DFT results

La2ZnPdO6 (R-3) by r2SCAN+rVV10 -> formation energy from the elements -2.5 eV per atom
Hf3 P4 Ta1 (P3m1, #156) by r²SCAN -> formation energy from the elements -1.3 eV per atom
La2 O5 Sr1 Zn1 (I4/mcm, #140) by SevenNet-l3i5 (machine-learned potential) -> formation energy from the elements -2.8 eV per atom
KAuSeS (Pmc21) by r²SCAN -> formation energy from the elements -0.7 eV per atom